Relaxed structures from a DFT study of these cases:
- tricarbonyl(1,3-cyclohexadiene)ruthenium adsorbed on a full inhibitor layer of pyridine (bound by pyridine → C5H4N* + ½ H2; 4.7 per nm²) on bare Cu(111)
- the reaction [C5H4N]* + Ru(chd)(CO)3 → [C5H4N]Ru(chd)(CO)2* + CO (Ru(chd)(CO)3 = tricarbonyl(1,3-cyclohexadiene)ruthenium) at a full inhibitor layer of pyridine (bound by pyridine → C5H4N* + ½ H2; 4.7 per nm²) on bare Cu(111)
- the reaction Ru(chd)(CO)3 → Ru(CO)3* + chd* (Ru(chd)(CO)3 = tricarbonyl(1,3-cyclohexadiene)ruthenium) at a full inhibitor layer of pyridine (bound by pyridine → C5H4N* + ½ H2; 4.7 per nm²) on bare Cu(111)
- tricarbonyl(1,3-cyclohexadiene)ruthenium adsorbed on a full inhibitor layer of pyridine (bound by pyridine → C5H4N* + ½ H2; 4.7 per nm²), less one molecule per cell, on bare Cu(111)
- the reaction Ru(chd)(CO)3 → Ru(chd)(CO)2* + CO* (Ru(chd)(CO)3 = tricarbonyl(1,3-cyclohexadiene)ruthenium) at a full inhibitor layer of pyridine (bound by pyridine → C5H4N* + ½ H2; 4.7 per nm²), less one molecule per cell, on bare Cu(111)
- the reaction Ru(chd)(CO)3 → Ru(CO)3* + chd* (Ru(chd)(CO)3 = tricarbonyl(1,3-cyclohexadiene)ruthenium) at a full inhibitor layer of pyridine (bound by pyridine → C5H4N* + ½ H2; 4.7 per nm²), less one molecule per cell, on bare Cu(111)
- the reaction [C5H4N]* + Ru(chd)(CO)3 → [C5H4N]Ru(chd)(CO)2* + CO (Ru(chd)(CO)3 = tricarbonyl(1,3-cyclohexadiene)ruthenium) at a full inhibitor layer of pyridine (bound by pyridine → C5H4N* + ½ H2; 4.7 per nm²), less one molecule per cell, on bare Cu(111)

They can include metastable forms and reference structures, such as a clean host or a free molecule. Learned potentials proposed many of the starting structures, and made any amorphous part.

A slab (C39Cu108H32N6O3Ru), relaxed in r2SCAN+rVV10 with the first 54 atoms held:
189
Lattice="13.0813 0 0 -6.5407 11.3288 0 0 0 27.5" pbc="T T F"
Cu 2.907 0 6
Cu 7.267 0 6
Cu 11.628 0 6
Cu 0.727 1.259 6
Cu 5.087 1.259 6
Cu 9.448 1.259 6
Cu -1.454 2.518 6
Cu 2.907 2.518 6
Cu 7.267 2.518 6
Cu 0.727 3.776 6
Cu 5.087 3.776 6
Cu 9.448 3.776 6
Cu -1.454 5.035 6
Cu 2.907 5.035 6
Cu 7.267 5.035 6
Cu -3.634 6.294 6
Cu 0.727 6.294 6
Cu 5.087 6.294 6
Cu -1.454 7.553 6
Cu 2.907 7.553 6
Cu 7.267 7.553 6
Cu -3.634 8.811 6
Cu 0.727 8.811 6
Cu 5.087 8.811 6
Cu -5.814 10.07 6
Cu -1.453 10.07 6
Cu 2.907 10.07 6
Cu 1.454 0 8.055
Cu 5.814 0 8.055
Cu 10.174 0 8.055
Cu -0.727 1.259 8.055
Cu 3.634 1.259 8.055
Cu 7.994 1.259 8.055
Cu 1.454 2.518 8.055
Cu 5.814 2.518 8.055
Cu 10.174 2.518 8.055
Cu -0.727 3.776 8.055
Cu 3.634 3.776 8.055
Cu 7.994 3.776 8.055
Cu -2.907 5.035 8.055
Cu 1.454 5.035 8.055
Cu 5.814 5.035 8.055
Cu -0.727 6.294 8.055
Cu 3.634 6.294 8.055
Cu 7.994 6.294 8.055
Cu -2.907 7.553 8.055
Cu 1.454 7.553 8.055
Cu 5.814 7.553 8.055
Cu -5.087 8.811 8.055
Cu -0.727 8.811 8.055
Cu 3.634 8.811 8.055
Cu -2.907 10.07 8.055
Cu 1.454 10.07 8.055
Cu 5.814 10.07 8.055
Cu 2.174 1.245 10.046
Cu 8.698 7.532 10.048
Cu -0.004 0.011 10.096
Cu 8.719 0.013 10.142
Cu 6.551 1.242 10.055
Cu 10.906 1.249 10.148
Cu 4.368 2.485 10.148
Cu 8.746 2.503 10.102
Cu -2.18 3.775 10.06
Cu 2.18 3.759 10.149
Cu 6.52 3.777 10.136
Cu 0.009 5.002 10.115
Cu 4.355 4.997 10.097
Cu 8.701 5.023 10.142
Cu -2.222 6.286 10.095
Cu 2.172 6.272 10.07
Cu -0.01 7.541 10.066
Cu 4.363 7.55 10.11
Cu -2.176 8.81 10.104
Cu 2.174 8.806 10.069
Cu 6.525 8.787 10.139
Cu -4.398 10.051 10.076
Cu -0.016 10.065 10.12
Cu 4.376 10.061 10.118
Cu -2.161 11.31 10.103
Cu -0.008 2.512 10.165
Cu 6.512 6.271 10.158
Cu 7.298 2.479 12.04
Cu -3.627 11.263 12.041
Cu 2.935 2.388 12.132
Cu 9.494 3.805 12.139
Cu -1.469 5.104 12.088
Cu 2.867 5.101 12.135
Cu 0.692 6.332 12.12
Cu -1.45 7.525 12.113
Cu 2.84 7.573 12.083
Cu -3.669 8.816 12.057
Cu 0.723 8.783 12.103
Cu 2.889 10.016 12.096
Cu -5.803 10.09 12.143
Cu 11.684 0.028 12.171
Cu 9.436 1.146 12.229
Cu 5.17 1.179 12.169
Cu 0.788 1.251 12.169
Cu -1.469 2.617 12.177
Cu 5.073 3.643 12.235
Cu 7.227 4.918 12.218
Cu 5.007 6.26 12.165
Cu -3.631 6.37 12.184
Cu 7.306 7.534 12.167
Cu 5.074 8.714 12.209
Cu -1.52 9.933 12.241
Cu 0.725 11.304 12.188
Cu 0.686 3.882 12.256
C 6.161 0.308 13.848
C 1.868 2.051 13.803
C 10.287 3.079 13.837
C 4.053 5.538 13.803
C 8.211 6.749 13.832
C 5.628 10.664 13.928
N 9.794 1.821 14.069
N 1.132 3.178 14.073
N 4.517 4.272 14.06
N 7.634 5.528 14.078
N 5.52 9.306 14.056
N -1.165 10.543 14.109
H 2.903 0.387 14.684
H 7.182 1.965 14.742
H 3.192 7.296 14.684
H -4.017 8.489 14.746
H -2.1 4.882 14.779
C 6.563 1.098 14.939
C 2.323 1.281 14.888
C 3.573 6.301 14.885
C 8.641 7.508 14.936
H -0.59 1.163 15.007
C 10.613 3.873 14.95
C 12.403 0.086 15.088
H 5.637 7.617 15.227
C 5.68 8.699 15.235
C 9.654 1.339 15.303
C 0.831 3.524 15.324
C 4.488 3.767 15.296
C 7.509 5.057 15.318
C -1.56 10.246 15.346
H 9.29 0.321 15.378
H 4.811 2.74 15.397
H 7.066 4.073 15.415
H 0.23 4.419 15.433
H -2.194 9.369 15.446
O 2.284 9.327 15.889
H -0.884 7.414 16.105
C 6.171 0.787 16.232
C 2.028 1.647 16.191
C 10.425 3.394 16.24
C 3.624 5.809 16.18
C 8.489 7.032 16.23
C 5.962 10.798 16.326
C 9.946 2.102 16.426
C 1.258 2.783 16.418
C 4.078 4.51 16.391
C 7.915 5.781 16.43
C 5.885 9.412 16.404
C -1.193 11.014 16.442
H 0.97 5.878 16.783
C 1.722 8.937 16.805
H 2.387 1.049 17.023
H 3.303 6.424 17.014
H 6.489 1.402 17.069
H 10.643 4.029 17.093
C -0.716 7.153 17.146
H -4.279 7.632 17.078
H 12.656 0.065 17.22
H 5.987 8.884 17.345
H 9.804 1.683 17.415
H 1 3.098 17.42
H 4.103 4.07 17.381
H 7.784 5.366 17.422
H -1.543 10.755 17.432
C 0.314 6.253 17.561
H -2.116 8.592 18.005
C -1.39 7.813 18.201
Ru 0.747 8.295 18.336
H -0.501 4.444 18.364
C 0.067 5.312 18.722
C 0.597 10.06 19.041
H 1.025 4.925 19.079
C 2.189 7.682 19.417
C -0.934 7.47 19.52
O 0.492 11.111 19.491
C -0.692 6.014 19.857
H -1.655 5.52 20.037
O 3.027 7.236 20.061
H -1.327 8.074 20.333
H -0.134 5.948 20.793

A slab (C30Cu108H24N6), relaxed in r2SCAN+rVV10 with the first 54 atoms held:
168
Lattice="13.0813 0 0 -6.5407 11.3288 0 0 0 25" pbc="T T F"
Cu 2.907 0 6
Cu 7.267 0 6
Cu 11.628 0 6
Cu 0.727 1.259 6
Cu 5.087 1.259 6
Cu 9.448 1.259 6
Cu -1.454 2.518 6
Cu 2.907 2.518 6
Cu 7.267 2.518 6
Cu 0.727 3.776 6
Cu 5.087 3.776 6
Cu 9.448 3.776 6
Cu -1.454 5.035 6
Cu 2.907 5.035 6
Cu 7.267 5.035 6
Cu -3.634 6.294 6
Cu 0.727 6.294 6
Cu 5.087 6.294 6
Cu -1.454 7.553 6
Cu 2.907 7.553 6
Cu 7.267 7.553 6
Cu -3.634 8.811 6
Cu 0.727 8.811 6
Cu 5.087 8.811 6
Cu -5.814 10.07 6
Cu -1.453 10.07 6
Cu 2.907 10.07 6
Cu 1.454 0 8.056
Cu 5.814 0 8.056
Cu 10.174 0 8.056
Cu -0.727 1.259 8.056
Cu 3.634 1.259 8.056
Cu 7.994 1.259 8.056
Cu 1.454 2.518 8.056
Cu 5.814 2.518 8.056
Cu 10.174 2.518 8.056
Cu -0.727 3.776 8.056
Cu 3.634 3.776 8.056
Cu 7.994 3.776 8.056
Cu -2.907 5.035 8.056
Cu 1.454 5.035 8.056
Cu 5.814 5.035 8.056
Cu -0.727 6.294 8.056
Cu 3.634 6.294 8.056
Cu 7.994 6.294 8.056
Cu -2.907 7.553 8.056
Cu 1.454 7.553 8.056
Cu 5.814 7.553 8.056
Cu -5.087 8.811 8.056
Cu -0.727 8.811 8.056
Cu 3.634 8.811 8.056
Cu -2.907 10.07 8.056
Cu 1.454 10.07 8.056
Cu 5.814 10.07 8.056
Cu 8.707 0.017 10.108
Cu 2.169 1.225 10.078
Cu -0.019 2.482 10.107
Cu 4.375 2.509 10.11
Cu 8.7 2.526 10.082
Cu 2.177 3.757 10.083
Cu 10.897 3.751 10.11
Cu -0.01 5.005 10.08
Cu 4.359 5.028 10.104
Cu 8.679 5.036 10.118
Cu -2.21 6.276 10.092
Cu 2.188 6.276 10.094
Cu 6.521 6.27 10.109
Cu -0.004 7.527 10.063
Cu 8.729 7.519 10.076
Cu 4.359 7.57 10.082
Cu -2.164 8.808 10.09
Cu 2.175 8.794 10.083
Cu 6.528 8.809 10.097
Cu -4.374 10.054 10.107
Cu -0.017 10.068 10.138
Cu 4.349 10.085 10.065
Cu -2.165 11.321 10.101
Cu 6.534 11.307 10.143
Cu 6.542 1.248 10.153
Cu 10.893 1.257 10.186
Cu 6.522 3.76 10.233
Cu 7.301 7.54 12.048
Cu 2.868 2.478 12.061
Cu 0.721 3.779 12.101
Cu 9.457 3.831 12.082
Cu -1.428 5.047 12.096
Cu 2.838 5.002 12.122
Cu 0.712 6.263 12.118
Cu 5.091 6.431 12.122
Cu -1.41 7.51 12.099
Cu 2.887 7.531 12.148
Cu -3.602 8.742 12.064
Cu 0.733 8.712 12.107
Cu 5.045 8.883 12.124
Cu 2.876 10.025 12.064
Cu -3.616 11.297 12.092
Cu 0.772 1.226 12.161
Cu 5.072 1.308 12.185
Cu 9.415 1.342 12.181
Cu -1.487 2.575 12.248
Cu 5.004 3.788 12.248
Cu -3.567 6.296 12.233
Cu -5.707 9.992 12.193
Cu -1.481 9.96 12.218
Cu 0.7 11.177 12.184
Cu 5.017 11.323 12.199
Cu 7.302 2.519 12.261
Cu 7.178 5.032 12.255
C 4.25 6.093 13.825
C 8.217 1.597 13.878
N 3.942 4.753 13.912
C 5.372 10.386 13.899
N 7.751 0.317 14.038
C 4.791 0.685 13.998
C 0.415 1.761 13.984
C 8.977 5.913 14.049
N 6.594 9.783 14.01
N -1.986 10.669 14.036
N -0.7 2.538 14.1
N 7.698 5.441 14.147
H 3.011 3.219 14.94
H 8.984 3.3 14.938
C 3.967 6.914 14.933
H 4.216 7.966 14.88
C 8.608 2.29 15.037
C 3.298 4.262 14.993
H 3.675 11.081 15.012
H 1.989 0.784 15.072
H -5.069 8.812 15.147
H -2.433 8.963 15.098
C 4.633 10.584 15.077
C 1.111 1.416 15.152
C 4.851 1.369 15.222
H 5.127 2.416 15.217
C -3.387 6.134 15.238
H -2.357 6.468 15.164
C 7.053 9.321 15.179
C -2.247 10.029 15.185
H 0.781 10.03 15.234
C 1.145 11.054 15.23
C -1.097 3.014 15.286
H -1.964 3.664 15.274
H 6.103 4.861 15.316
C 7.119 5.238 15.335
C 3.007 5.043 16.092
C 3.374 6.391 16.069
C 8.516 1.695 16.288
C 5.128 10.168 16.303
C 8.053 0.387 16.393
C 4.586 0.719 16.416
C 0.682 1.871 16.389
C 6.349 9.497 16.358
C -2.267 10.688 16.401
C -0.433 2.703 16.461
C 7.778 5.484 16.529
C 9.099 5.924 16.474
H 2.49 4.606 16.938
H 3.168 7.03 16.921
H 8.813 2.247 17.174
H 4.56 10.352 17.21
H 1.217 1.589 17.291
H 6.754 9.124 17.29
H -2.497 10.144 17.309
H 1.432 11.215 17.35
H 4.632 1.259 17.357
H -0.786 3.101 17.404
H -3.424 6.1 17.388
H 7.271 5.313 17.47

A slab (C39Cu108H32N6O3Ru), relaxed in r2SCAN+rVV10 with the first 54 atoms held:
189
Lattice="13.0813 0 0 -6.5407 11.3288 0 0 0 27.5" pbc="T T F"
Cu 2.907 0 6
Cu 7.267 0 6
Cu 11.628 0 6
Cu 0.727 1.259 6
Cu 5.087 1.259 6
Cu 9.448 1.259 6
Cu -1.454 2.518 6
Cu 2.907 2.518 6
Cu 7.267 2.518 6
Cu 0.727 3.776 6
Cu 5.087 3.776 6
Cu 9.448 3.776 6
Cu -1.454 5.035 6
Cu 2.907 5.035 6
Cu 7.267 5.035 6
Cu -3.634 6.294 6
Cu 0.727 6.294 6
Cu 5.087 6.294 6
Cu -1.454 7.553 6
Cu 2.907 7.553 6
Cu 7.267 7.553 6
Cu -3.634 8.811 6
Cu 0.727 8.811 6
Cu 5.087 8.811 6
Cu -5.814 10.07 6
Cu -1.453 10.07 6
Cu 2.907 10.07 6
Cu 1.454 0 8.055
Cu 5.814 0 8.055
Cu 10.174 0 8.055
Cu -0.727 1.259 8.055
Cu 3.634 1.259 8.055
Cu 7.994 1.259 8.055
Cu 1.454 2.518 8.055
Cu 5.814 2.518 8.055
Cu 10.174 2.518 8.055
Cu -0.727 3.776 8.055
Cu 3.634 3.776 8.055
Cu 7.994 3.776 8.055
Cu -2.907 5.035 8.055
Cu 1.454 5.035 8.055
Cu 5.814 5.035 8.055
Cu -0.727 6.294 8.055
Cu 3.634 6.294 8.055
Cu 7.994 6.294 8.055
Cu -2.907 7.553 8.055
Cu 1.454 7.553 8.055
Cu 5.814 7.553 8.055
Cu -5.087 8.811 8.055
Cu -0.727 8.811 8.055
Cu 3.634 8.811 8.055
Cu -2.907 10.07 8.055
Cu 1.454 10.07 8.055
Cu 5.814 10.07 8.055
Cu 2.199 6.268 10.036
Cu 8.713 7.535 10.034
Cu 13.041 0.034 10.12
Cu 2.163 1.243 10.077
Cu -0.032 2.522 10.111
Cu 4.399 2.484 10.14
Cu 8.702 2.508 10.072
Cu 2.177 3.783 10.098
Cu -0.022 4.999 10.102
Cu 4.368 4.981 10.096
Cu 8.685 5.037 10.119
Cu -2.205 6.27 10.1
Cu -0.006 7.533 10.059
Cu 4.36 7.538 10.093
Cu -2.189 8.815 10.051
Cu 2.162 8.811 10.118
Cu 6.53 8.784 10.085
Cu -4.388 10.078 10.058
Cu -0.003 10.058 10.126
Cu 4.364 10.054 10.095
Cu -2.201 11.322 10.117
Cu 2.18 11.326 10.123
Cu 6.535 1.223 10.181
Cu 10.88 1.275 10.166
Cu -2.17 3.776 10.159
Cu 6.544 3.752 10.236
Cu 6.516 6.261 10.153
Cu 2.916 2.507 12.036
Cu 0.792 6.237 12.008
Cu -1.491 7.615 12.046
Cu -3.652 8.834 12.001
Cu 7.211 10.092 12.045
Cu 9.436 3.817 12.07
Cu 5.025 6.249 12.144
Cu 2.868 7.552 12.084
Cu 7.331 7.572 12.115
Cu 5.133 8.687 12.135
Cu -1.468 10.026 12.134
Cu 2.945 10.018 12.137
Cu -3.758 11.27 12.124
Cu 11.555 0.012 12.189
Cu 0.717 1.315 12.163
Cu 9.415 1.32 12.176
Cu 0.766 3.791 12.189
Cu 2.913 5.063 12.167
Cu -3.634 6.36 12.152
Cu 0.702 8.682 12.231
Cu 0.73 11.123 12.205
Cu 5.068 1.15 12.279
Cu 7.314 2.459 12.253
Cu 11.55 2.57 12.285
Cu 5.11 3.646 12.289
Cu 7.244 4.982 12.311
Cu -1.46 5.118 12.276
C 0.608 2.524 13.816
C 4.062 5.573 13.818
C 8.269 6.913 13.79
C 8.167 1.578 13.88
C 4.8 10.508 13.944
N 3.166 0.032 14.034
N 7.843 0.255 14.04
N 5.316 9.246 14.012
C 4.414 0.581 14.053
N -0.721 2.564 14.138
N 4.65 4.375 14.128
Ru -0.37 6.749 14.148
N 7.634 5.764 14.175
C -1.82 5.555 14.341
H -3.75 8.651 14.479
H 2.609 2.649 14.599
H 3.145 7.34 14.633
C 1.553 2.661 14.845
C -4.286 7.759 14.782
H 8.76 3.355 14.926
C 3.617 6.391 14.869
C 8.464 2.32 15.036
O -2.655 5.026 14.981
C -0.981 8.25 15.047
H -5.057 10.675 15.009
H 10.525 0.765 15.109
H 6.016 7.661 15.12
C -4.057 11.08 15.148
C 4.465 11.131 15.147
C 5.605 8.66 15.175
H 1.081 9.929 15.239
C 1.312 10.99 15.233
C 4.977 0.82 15.311
H 5.965 1.247 15.365
C -1.108 2.711 15.406
C 4.77 3.989 15.399
C 7.515 5.466 15.47
H 10.909 2.764 15.581
H 5.244 3.034 15.561
H 7.028 4.532 15.705
C 0.528 6.156 15.676
O -1.432 9.073 15.733
C 8.665 7.453 16.125
C 1.15 2.818 16.16
C 3.768 5.999 16.19
C 8.401 1.727 16.294
C 8.11 0.371 16.399
C -0.207 2.836 16.45
C 5.368 9.289 16.387
C 4.758 10.537 16.367
C -3.529 11.319 16.404
C 4.285 0.538 16.479
C 4.339 4.765 16.463
C 8.003 6.285 16.479
O 0.909 5.841 16.727
H 1.887 2.947 16.944
H -3.991 8.111 16.876
H 3.429 6.645 16.99
H 8.609 2.314 17.184
H 5.632 8.791 17.313
H 4.51 11.045 17.294
H -4.113 11.093 17.288
H 4.746 0.735 17.442
H 1.539 11.198 17.357
H -0.571 2.98 17.459
H 4.468 4.407 17.477
H 7.879 5.99 17.514
H 1.632 8.784 17.461
H -0.514 7.787 17.945
C 1.461 8.463 18.503
H 1.938 7.486 18.586
H -1.739 9.77 18.733
C -0.038 8.324 18.765
C -0.691 9.655 18.989
C 2.102 9.456 19.43
C -0.007 10.658 19.557
H -0.196 7.712 19.667
H 3.159 9.358 19.655
H 6.053 0.278 19.772
C 1.395 10.486 19.916
H 1.866 11.225 20.556

A slab (C30Cu108H24N6), relaxed in r2SCAN+rVV10 with the first 54 atoms held:
168
Lattice="13.0813 0 0 -6.5407 11.3288 0 0 0 25" pbc="T T F"
Cu 2.907 0 6
Cu 7.267 0 6
Cu 11.628 0 6
Cu 0.727 1.259 6
Cu 5.087 1.259 6
Cu 9.448 1.259 6
Cu -1.454 2.518 6
Cu 2.907 2.518 6
Cu 7.267 2.518 6
Cu 0.727 3.776 6
Cu 5.087 3.776 6
Cu 9.448 3.776 6
Cu -1.454 5.035 6
Cu 2.907 5.035 6
Cu 7.267 5.035 6
Cu -3.634 6.294 6
Cu 0.727 6.294 6
Cu 5.087 6.294 6
Cu -1.454 7.553 6
Cu 2.907 7.553 6
Cu 7.267 7.553 6
Cu -3.634 8.811 6
Cu 0.727 8.811 6
Cu 5.087 8.811 6
Cu -5.814 10.07 6
Cu -1.453 10.07 6
Cu 2.907 10.07 6
Cu 1.454 0 8.056
Cu 5.814 0 8.056
Cu 10.174 0 8.056
Cu -0.727 1.259 8.056
Cu 3.634 1.259 8.056
Cu 7.994 1.259 8.056
Cu 1.454 2.518 8.056
Cu 5.814 2.518 8.056
Cu 10.174 2.518 8.056
Cu -0.727 3.776 8.056
Cu 3.634 3.776 8.056
Cu 7.994 3.776 8.056
Cu -2.907 5.035 8.056
Cu 1.454 5.035 8.056
Cu 5.814 5.035 8.056
Cu -0.727 6.294 8.056
Cu 3.634 6.294 8.056
Cu 7.994 6.294 8.056
Cu -2.907 7.553 8.056
Cu 1.454 7.553 8.056
Cu 5.814 7.553 8.056
Cu -5.087 8.811 8.056
Cu -0.727 8.811 8.056
Cu 3.634 8.811 8.056
Cu -2.907 10.07 8.056
Cu 1.454 10.07 8.056
Cu 5.814 10.07 8.056
Cu 8.7 0.011 10.147
Cu 6.522 1.251 10.051
Cu -0.013 2.494 10.123
Cu 4.36 2.49 10.148
Cu 8.741 2.496 10.111
Cu 2.208 3.754 10.12
Cu 6.521 3.785 10.111
Cu 10.902 3.76 10.054
Cu 0.001 5.015 10.066
Cu 4.357 5.038 10.069
Cu 8.714 5.003 10.118
Cu -2.205 6.274 10.069
Cu 2.178 6.267 10.091
Cu 6.554 6.278 10.124
Cu -0.022 7.527 10.058
Cu 8.681 7.534 10.086
Cu 4.368 7.576 10.104
Cu -2.186 8.811 10.098
Cu 2.161 8.811 10.056
Cu -4.376 10.059 10.076
Cu -0.023 10.069 10.104
Cu 4.337 10.066 10.107
Cu 10.906 1.228 10.182
Cu 2.173 1.255 10.155
Cu 6.554 8.809 10.171
Cu -2.198 11.312 10.155
Cu 6.528 11.318 10.152
Cu 7.244 2.508 12.037
Cu 0.659 8.721 12.049
Cu 0.735 3.837 12.084
Cu 5.077 3.849 12.14
Cu -1.421 5.063 12.078
Cu -3.613 6.293 12.098
Cu 0.722 6.289 12.12
Cu 5.09 6.349 12.081
Cu -1.467 7.472 12.116
Cu 2.879 7.557 12.069
Cu -3.643 8.726 12.076
Cu 2.706 10.021 12.103
Cu 7.182 0.032 12.152
Cu 5.112 1.248 12.205
Cu 9.382 1.199 12.241
Cu 0.615 1.374 12.189
Cu 2.91 2.461 12.216
Cu -1.477 2.594 12.181
Cu 9.519 3.796 12.156
Cu 7.305 4.931 12.185
Cu 2.922 5.119 12.173
Cu 5.118 8.83 12.196
Cu -1.504 9.899 12.198
Cu -5.724 10.062 12.221
Cu -3.64 11.247 12.17
Cu 5.064 11.233 12.247
Cu 7.258 7.548 12.292
C 10.403 3.041 13.837
C 3.711 4.476 13.845
C 5.913 0.389 13.859
N 3.267 9.756 13.943
C 4.592 10.112 13.893
C -4.706 11.093 13.873
N 1.033 0.867 14.045
N 3.45 3.142 14.036
N -1.046 10.425 14.05
N 9.793 1.842 14.108
N 7.505 5.432 14.082
C 7.374 6.789 14.084
H -1.724 4.757 14.714
H 4.364 6.291 14.799
H 6.688 2.117 14.857
C 10.88 3.804 14.921
C 4.144 5.238 14.945
H 1.646 8.985 14.947
H -3.626 9.562 14.918
C 6.37 1.09 14.987
C 2.685 9.281 15.047
C -4.24 10.447 15.034
H 7.852 3.672 15.09
C 5.304 10.024 15.097
H 6.346 10.292 15.099
C 3.628 2.57 15.231
C 7.709 4.74 15.207
C -0.993 9.831 15.242
C 0.703 1.326 15.252
H 3.461 1.502 15.279
H 0.059 2.199 15.273
C 7.404 7.436 15.326
H -1.313 8.792 15.27
C 9.663 1.398 15.36
H 7.294 8.508 15.355
H 9.175 0.44 15.483
C 6.398 0.495 16.239
C 10.74 3.349 16.224
C 4.281 4.655 16.195
C 3.374 9.173 16.244
C 4.023 3.295 16.343
C 4.707 9.574 16.265
C -4.563 10.925 16.298
C 1.162 0.719 16.415
C 7.757 5.347 16.448
C -0.552 10.499 16.375
C 10.123 2.122 16.452
C 7.588 6.726 16.503
H 4.604 5.252 17.041
H 6.745 1.055 17.102
H -1.974 3.944 17.053
H 2.877 8.785 17.124
H 5.287 9.514 17.181
H -4.183 10.425 17.184
H 4.14 2.793 17.296
H 7.927 4.751 17.336
H -0.528 9.991 17.331
H 0.885 1.124 17.381
H 10.004 1.721 17.451
H 7.61 7.246 17.457

A slab (C39Cu108H32N6O3Ru), relaxed in r2SCAN+rVV10 with the first 54 atoms held:
189
Lattice="13.0813 0 0 -6.5407 11.3288 0 0 0 27.5" pbc="T T F"
Cu 2.907 0 6
Cu 7.267 0 6
Cu 11.628 0 6
Cu 0.727 1.259 6
Cu 5.087 1.259 6
Cu 9.448 1.259 6
Cu -1.454 2.518 6
Cu 2.907 2.518 6
Cu 7.267 2.518 6
Cu 0.727 3.776 6
Cu 5.087 3.776 6
Cu 9.448 3.776 6
Cu -1.454 5.035 6
Cu 2.907 5.035 6
Cu 7.267 5.035 6
Cu -3.634 6.294 6
Cu 0.727 6.294 6
Cu 5.087 6.294 6
Cu -1.454 7.553 6
Cu 2.907 7.553 6
Cu 7.267 7.553 6
Cu -3.634 8.811 6
Cu 0.727 8.811 6
Cu 5.087 8.811 6
Cu -5.814 10.07 6
Cu -1.453 10.07 6
Cu 2.907 10.07 6
Cu 1.454 0 8.055
Cu 5.814 0 8.055
Cu 10.174 0 8.055
Cu -0.727 1.259 8.055
Cu 3.634 1.259 8.055
Cu 7.994 1.259 8.055
Cu 1.454 2.518 8.055
Cu 5.814 2.518 8.055
Cu 10.174 2.518 8.055
Cu -0.727 3.776 8.055
Cu 3.634 3.776 8.055
Cu 7.994 3.776 8.055
Cu -2.907 5.035 8.055
Cu 1.454 5.035 8.055
Cu 5.814 5.035 8.055
Cu -0.727 6.294 8.055
Cu 3.634 6.294 8.055
Cu 7.994 6.294 8.055
Cu -2.907 7.553 8.055
Cu 1.454 7.553 8.055
Cu 5.814 7.553 8.055
Cu -5.087 8.811 8.055
Cu -0.727 8.811 8.055
Cu 3.634 8.811 8.055
Cu -2.907 10.07 8.055
Cu 1.454 10.07 8.055
Cu 5.814 10.07 8.055
Cu 10.903 3.76 10.045
Cu 4.375 5.031 10.033
Cu 8.698 0.012 10.133
Cu 6.531 1.251 10.077
Cu -0.026 2.494 10.147
Cu 4.358 2.507 10.119
Cu 8.706 2.512 10.139
Cu 2.201 3.746 10.11
Cu 6.557 3.795 10.12
Cu 0.017 5.021 10.075
Cu 8.731 5.028 10.127
Cu -2.18 6.294 10.063
Cu 2.165 6.27 10.101
Cu 6.565 6.286 10.088
Cu 8.694 7.55 10.098
Cu 4.354 7.567 10.087
Cu -2.197 8.78 10.073
Cu 2.148 8.795 10.098
Cu 0.005 10.038 10.086
Cu -4.382 10.05 10.098
Cu 4.355 10.065 10.102
Cu -2.212 11.32 10.107
Cu 13.067 0.006 10.15
Cu 2.164 1.25 10.159
Cu 10.879 1.24 10.155
Cu -0.024 7.534 10.169
Cu 6.518 8.83 10.152
Cu -1.416 5.062 12.03
Cu 5.128 6.311 12.027
Cu -1.467 9.987 12.043
Cu 5.033 1.215 12.112
Cu 0.754 3.79 12.09
Cu 9.524 3.809 12.132
Cu 5.125 3.859 12.113
Cu 3.003 5.075 12.101
Cu -3.559 6.309 12.117
Cu 2.889 7.538 12.1
Cu -3.608 8.761 12.148
Cu 2.849 10.048 12.078
Cu 0.648 11.244 12.118
Cu 9.339 1.186 12.212
Cu 0.635 1.357 12.223
Cu 2.906 2.446 12.217
Cu 7.206 2.548 12.153
Cu 11.584 2.582 12.191
Cu 7.367 5.036 12.213
Cu 0.774 6.248 12.209
Cu 7.236 7.62 12.164
Cu 5.018 8.74 12.194
Cu -5.77 10.102 12.207
Cu -3.633 11.224 12.195
Cu 5.057 11.295 12.208
Cu -1.389 7.536 12.324
Cu 0.731 8.741 12.276
C -2.777 7.457 13.613
C 3.982 4.36 13.733
N 6.242 0.546 13.81
C 6.448 1.902 13.838
C 10.387 2.956 13.817
C -4.564 11.2 13.942
N 3.454 3.136 14.039
C 0.9 5.514 14.023
C 7.242 7.046 14.005
C 4.901 10.571 14.018
N 1.151 0.953 14.099
N 9.549 1.901 14.062
N 7.595 5.734 14.082
C 1.462 8.92 14.143
N 4.658 9.235 14.083
O 0.972 4.38 14.391
H 4.903 6.114 14.534
O 1.952 9.909 14.577
H -1.605 4.562 14.715
Ru 0.495 7.309 14.704
H -0.96 10.152 14.727
C 4.375 5.204 14.783
O -3.061 7.448 14.755
C 10.851 3.701 14.912
C -0.741 11.203 14.888
H -3.504 9.66 15.001
C 6.281 2.544 15.067
H 6.367 3.615 15.11
H 6.93 8.834 15.143
C -4.144 10.526 15.1
H 11.622 1.011 15.195
H 8.298 4.164 15.201
C 7.956 5.185 15.246
H 4.109 7.586 15.182
C 7.177 7.784 15.192
C 4.394 8.626 15.24
C 4.918 11.276 15.223
C 0.794 1.39 15.305
C 9.155 1.596 15.297
H 0.199 2.296 15.327
C 3.335 2.76 15.31
H 8.5 0.741 15.396
H 3.084 1.729 15.482
C 5.695 0.477 16.124
C 4.117 4.871 16.103
C 5.986 1.834 16.217
C 10.48 3.364 16.209
H -0.514 5.006 16.173
C 9.601 2.306 16.406
C 3.573 3.621 16.372
C 7.882 5.872 16.445
C -0.353 6.054 16.386
C 7.465 7.197 16.413
H 0.301 9.658 16.372
C 4.727 10.643 16.439
C -4.557 10.945 16.361
C 1.176 0.738 16.472
C 0.084 8.606 16.484
C 4.448 9.287 16.454
H 1.816 5.686 16.598
C 1.01 6.407 16.596
H -2.045 8.736 16.558
C 1.24 7.796 16.671
H 2.234 8.216 16.737
H -2.416 6.482 16.773
H 4.377 5.556 16.905
H -1.162 11.229 16.985
H -2.238 3.943 17.052
C -1.235 8.269 17.125
H 5.933 2.344 17.173
C -1.437 6.75 17.169
H -4.234 10.404 17.245
H 7.399 7.779 17.328
H 0.849 1.118 17.432
H 9.265 2.02 17.395
H 3.395 3.281 17.385
H 8.165 5.378 17.367
H 4.274 8.748 17.377
H 4.774 11.21 17.364
H -1.275 8.698 18.137
H -1.403 6.391 18.208
